Computed values

Co substituting for Ru at the unstable stacking fault for 1/3[11̄00] slip on (0001) in hexagonal ruthenium in No. 194 was studied in DFT (r2SCAN), where its magnetic moment of the cobalt atom on the lattice site closest to the fault equals 1.82 μ_B and its magnetic moment of Co far from the fault equals 1.58 μ_B.